* Zr4ZnGa(101) [P4/mcc, tetragonal], 8.2-Å-thick slab: r²SCAN mean nearest-neighbour (NN) spacing 2.772 Å, film thickness t from the outermost nuclear positions 6.752 Å, shortest interatomic distance d_min 2.562 Å
* Np2Ni2In(100) [P4/mbm, tetragonal], 10.5-Å-thick slab: LDA+SOC (remark: not the ground state; doubtful: it includes the strain energy of another functional's geometry) surface energy 1.87 J/m2
* Y6Sb5Se(010) [C2/m, monoclinic], 19.2-Å-thick slab: r²SCAN surface energy 1.17 J/m2
* CdSnZnO3(010) [P21/m, monoclinic], 8.8-Å-thick slab: r²SCAN ionization potential (IP) 5.25 eV
* Sc4RhGa3 [P4/mmm]: MS0 calculated E_gap 0.00 eV
* La3BiO6 [R-3, rhombohedral], substitutional bromine on the oxygen site (BrO) (site 2 of 2), 1 out of 24: r²SCAN+D3(BJ) (remark: doubtful: it includes the strain energy of another functional's geometry) substitution energy E_sub 2.32 eV
* ordered CdSe0.625Te0.375 [Pm, monoclinic], neutral tellurium antisite on the selenium site (TeSe) (site 2 of 5), 32-atom cell, μi = μi(pure element): r²SCAN formation energy 0.41 eV
* V15Ru [Pm-3m, cubic], neutral carbon in an interstitial position (C_i), supercell of 32 atoms, under ruthenium-rich conditions: MS-B86bl (remark: doubtful: it includes the strain energy of another functional's geometry) formation energy -0.66 eV
* Fe6CoPd5(001) [Immm, orthorhombic], 5.6-Å-thick slab: EAM (force field) surface energy 1.69 J/m2
* PtAlIn3Ga [I212121, orthorhombic]: MACE-MPA-0 (machine-learned potential) V/N 22.5 Å^3/atom
* RbAuS2 [Cmcm, orthorhombic]: r²SCAN hole effective mass (harmonic mean over directions) 1.227 mₑ
* La6ZnBi2 [P-62m, hexagonal]: GGA-PBEsol lowest zone-centre optic mode frequency (negative when imaginary) 27.47 cm-1
* ZrVN2 [P3m1]: WC ΔEf -1.47 eV per atom
* Pd2Ge [P31m, trigonal], substitutional tin on the palladium site (SnPd) (11-fold site), 1 out of 18: r²SCAN+SOC electronic density of states near the Fermi level (within about 0.4 eV) 0.236 states/eV per atom
* La12Y3Sc [P4/mmm, tetragonal], neutral vacant lanthanum site (VLa) (site 3 of 5), 32-atom cell, μi = μi(pure element): PET-MAD-S 1.6 (machine-learned potential) (remark: doubtful: it relaxed to a cell whose proportions differ from the given one's by over 8%) formation energy 1.29 eV
* Ca2AuGa [Fm-3m], Si substituting for Ga, 1 in 8: PET-OMat-S (machine-learned potential) substitution energy E_sub 0.07 eV